DFT results

Formula, Space group, System, Theory, Result
MoNbS4, -, "atomically thin sheet, ε_yy = +3%, other strain components zero, y in-plane and ⊥ shortest lattice vector", PBEsol, work function φ 6.08 eV
Ni5CoIr2Si8, Pm, -, PET-OMAD-S (machine-learned potential), mean atomic volume 12.4 A^3/atom